Simulation summary

NbO4Ti [Cmmm, no. 65] was studied in GGA-PBE (remark: doubtful), where its density of states within about 0.4 eV of the Fermi level equals 0.479 states/eV per atom and its spin polarisation near the Fermi level equals 23.92 %.

PdPtSi [I-4m2, no. 119] was studied in AM05, where its density of states within about 0.4 eV of the Fermi level equals 0.420 states/eV per atom.

Within r²SCAN, Nb substituting for Zr in ZrTiN2 [C2/m] (25% Nb) is found to have a density of states within about 0.4 eV of the Fermi level of 0.379 states/eV per atom.

Within AM05, a neutral V_Al center (next to 8 Al, 2 Nb and 2 Ta) in Al6NbTa [C2/m, no. 12] (cell size N_atoms = 24) is found to have a density of states within about 0.4 eV of the Fermi level of 0.359 states/eV per atom.

Within vdW-DF-cx, Hf4N3 [I4/mmm] is found to have a density of states within about 0.4 eV of the Fermi level of 0.443 states/eV per atom.

Within GGA-PBE, a neutral V_C center in CGa2O [P3m1, no. 156] (cell size N_atoms = 36) is found to have a density of states within about 0.4 eV of the Fermi level of 0.044 states/eV per atom.

A B_C center in CMoNNb [P3m1, no. 156] (sublattice concentration 1/9) was studied in GGA-PBE, where its density of states within about 0.4 eV of the Fermi level equals 0.383 states/eV per atom.

A neutral Te_i center in STeW [P3m1, no. 156] (cell size N_atoms = 36) was studied in GGA-PBE, where its density of states within about 0.4 eV of the Fermi level equals 0.088 states/eV per atom.

Within r2SCAN+D3(BJ), Pt3SSe4Te [Cm, no. 8] is found to have a density of states within about 0.4 eV of the Fermi level of 0.202 states/eV per atom.

A Si_C center (site 1 of 2) in C2Zr3 [R3m, no. 160] (Si doping level: 25%) was studied in GGA-PBEsol (remark: doubtful: the average over energy may be far from the value at the Fermi level itself, and can even change the other way), where its density of states within about 0.4 eV of the Fermi level equals 0.586 states/eV per atom.

A Mo_Hf center (site 2 of 2) in Hf3N5Zr2 [C2/m, no. 12] (sublattice concentration 1/9) was studied in GGA-PBEsol, where its density of states within about 0.4 eV of the Fermi level equals 0.297 states/eV per atom.

Cs3N2Y3 [P-62m, no. 189] was studied in GGA-PBEsol, where its density of states within about 0.4 eV of the Fermi level equals 0.985 states/eV per atom.

FeLaSi [P4/nmm, no. 129] was studied in LAK, where its density of states within about 0.4 eV of the Fermi level equals 0.781 states/eV per atom.

A neutral V_Ni center in Al4NiPt3 [R3, no. 146] (cell size N_atoms = 32) was studied in r²SCAN (remark: doubtful), where its density of states within about 0.4 eV of the Fermi level equals 0.195 states/eV per atom.

Within r²SCAN, a free-standing 2D crystal of CNb2S2 is found to have a density of states within about 0.4 eV of the Fermi level of 0.262 states/eV per atom.

A Nb_Zr center (site 1 of 2) in HfN3Zr2 [P-3m1, no. 164] (Nb doping level: 8.33%) was studied in GGA-PBE, where its density of states within about 0.4 eV of the Fermi level equals 0.278 states/eV per atom.

A neutral V_Cs center in beta-pyrochlore CsO6Os2 (cell size N_atoms = 36) was studied in r²SCAN (remark: doubtful: the average over energy may be far from the value at the Fermi level itself, and can even change the other way), where its density of states within about 0.4 eV of the Fermi level equals 0.597 states/eV per atom.

Within GGA-PBE, Al substituting for Si (site 9 of 9) in SnSi3 [P1] (1 in 18) is found to have a density of states within about 0.4 eV of the Fermi level of 0.135 states/eV per atom.

Within optB88-vdW, a neutral Nb vacancy (site 4 of 4) in Nb6BC3 [C2] (30-atom cell) is found to have a density of states within about 0.4 eV of the Fermi level of 0.425 states/eV per atom.

Within GGA-PBE, Te4Ti5 [I4/m, no. 87] is found to have a density of states within about 0.4 eV of the Fermi level of 0.906 states/eV per atom.

An As_Ge center in CaGe2Pd2 [I4/mmm, no. 139] (sublattice concentration 1/10) was studied in GGA-PBE, where its density of states within about 0.4 eV of the Fermi level equals 0.523 states/eV per atom.

Within LAK, a neutral C_N center in C3Hf2NTi2 [R3m, no. 160] (cell size N_atoms = 32) is found to have a density of states within about 0.4 eV of the Fermi level of 0.150 states/eV per atom.

Within r2SCAN+rVV10, NbWS2Te2 [P-6m2] is found to have a density of states within about 0.4 eV of the Fermi level of 0.512 states/eV per atom.

Within DFT-LDA, As substituting for Te in Hf2SSe2Te [P3m1] (1 in 4) is found to have a density of states within about 0.4 eV of the Fermi level of 0.558 states/eV per atom.

Ge3Ni4Si [Pm, no. 6] was studied in r²SCAN, where its density of states within about 0.4 eV of the Fermi level equals 0.300 states/eV per atom.

Within GGA-PBE, a neutral V_Si center (next to 3 Si and 1 Sn) in CSi6Sn [R3m, no. 160] (cell size N_atoms = 32) is found to have a density of states within about 0.4 eV of the Fermi level of 0.240 states/eV per atom.

Within GGA-PBEsol, a neutral As-on-Si antisite in TaSiAs [P4/nmm] (24-atom cell) is found to have a density of states within about 0.4 eV of the Fermi level of 0.255 states/eV per atom.

Si4Ge3C [P-43m] was studied in DFT-LDA, where its density of states within about 0.4 eV of the Fermi level equals 0.078 states/eV per atom, its highest zone-centre vibration of the computed cell equals 580.6 cm⁻¹ and its energy of mixing from SiGe and SiC in the F-43m structure equals 265.3 meV/atom.

An Al_Si center in C2SiW [R3m, no. 160] (sublattice concentration 1/7) was studied in GGA-PBE, where its density of states within about 0.4 eV of the Fermi level equals 0.371 states/eV per atom.

A neutral Se vacancy (site 1 of 4) in NbW3Se8 [Pmm2] (24-atom cell) was studied in r2SCAN+rVV10, where its density of states within about 0.4 eV of the Fermi level equals 0.335 states/eV per atom.

lautite (AsCuS) was studied in GGA-PBEsol, where its density of states within about 0.4 eV of the Fermi level equals 0.107 states/eV per atom.

A C_B center in yttrium hexaboride (YB6) [Pm-3m, no. 221] (C doping level: 4.17%) was studied in r²SCAN, where its density of states within about 0.4 eV of the Fermi level equals 0.123 states/eV per atom.